Hg2CuTi-type Mn₂CoGe, Sb-for-Ge substitution, 1 out of 8 by MS1 (remark: doubtful: it includes the strain energy of another functional's geometry) => substitution energy 1.21 eV
Zr3CoSi2 (Pnma), (001) surface, 10.3 Å film by r²SCAN => density of states within about 0.2 eV of the Fermi level 0.770 states/eV per atom
alpha-MoB2 (P6/mmm), Se substituting for B, 1 in 16 by r²SCAN => density of states within about 0.4 eV of the Fermi level 0.504 states/eV per atom
AgCd₂BSe₄ (#82) by r²SCAN => elastic constant C33 79.70 GPa, elastic constant C44 24.33 GPa, Poisson's ratio (Hill average) 0.354, longitudinal speed of sound in a polycrystal 3.955 km/s, transverse speed of sound in a polycrystal 1.879 km/s, elastic Debye temperature 218.5 K